First-principles data

We ran transition-state theory on ωB97M-V//r²SCAN+rVV10 on the ligand transfer F* + GeCl4 → Cl* + GeFCl3, which hands Cl to a top Si atom (originally bonded to 3 N and 1 F) on β-Si$_3$N$_4$(0001) surface terminated with 6.0 F and 6.0 NH per nm² (1.50 nm² cell) (remark: r2SCAN+rVV10 missed its lab check on barriers) and found that its log10 of the rate of crossing the barrier in s⁻¹ (from the gas at 1 Torr, per free site, 150 °C) is -25.2, its log10 of the rate of crossing the barrier in s⁻¹ (from the gas at 1 Torr, per free site, 250 °C) is -20.2, its log10 of the rate of crossing the barrier in s⁻¹ (from the gas at 1 Torr, per free site, 350 °C) is -16.8, its log10 of the rate constant of crossing the barrier in s⁻¹ (from the adsorbed state, 150 °C) is -18.7, its log10 of the rate constant of crossing the barrier in s⁻¹ (from the adsorbed state, 250 °C) is -12.8 and its log10 of the rate constant of crossing the barrier in s⁻¹ (from the adsorbed state, 350 °C) is -8.9.
We ran HISS on substitutional P on the Si site with added H near the Si$_4$O$_5$N$_2$/Si(001) interface (7.7 Å into the Si from interface 1) (remark: one site in one model; shallow levels aren't counted; its depth differs with its charge) and found that its stable charge with the Fermi level at the VBM of Si is 2 e and its stable charge with the Fermi level at the CBM of Si is 0.00 e.
When an In atom (neighbours O at 2.08, 2.13, 2.14, 2.41 and 2.58 Å; nearest metal Ga at 3.10 Å; 1.93 Å from the defect) with the most spin in its sphere at an O vacancy with one H 3.2 Å away (charge 0; as H on metal; the missing O was bonded to 3 In and 1 Ga; the metals nearest to the vacant site are In at 1.9 Å, Zn at 2.1 Å, In at 2.3 Å, Ga at 3.0 Å and Ga at 3.5 Å) in a-InGaZnO$_4$ (low density, 5.53 g/cc) is calculated with HSE06 on r²SCAN geometries (remark: not checked against measurements; a learned potential made the glass; this method's Ga and In couplings were 30 to 70% too small in two measured radicals; the isotropic part lacks core polarization; this form is never the stable one in HSE06), the isotropic ¹¹⁵In hyperfine coupling is 4199 MHz, the principal ¹¹⁵In hyperfine value (smallest in size) is 4123 MHz, the principal ¹¹⁵In hyperfine value (middle in size) is 4130 MHz and the principal ¹¹⁵In hyperfine value (largest in size) is 4343 MHz.
We ran optB88-vdW//rev-vdW-DF2 on AlF on Al-terminated Ni$_2$Al$_3$(10$\bar{1}$1) (remark: the same calculation in rev-vdW-DF2 missed its lab check on binding energies) and found that its harmonic free energy of adsorption at 10 Pa (200 °C) is -0.83 eV, its harmonic free energy of adsorption at 10 Pa (300 °C) is -0.60 eV and its harmonic free energy of adsorption at 10 Pa (400 °C) is -0.37 eV.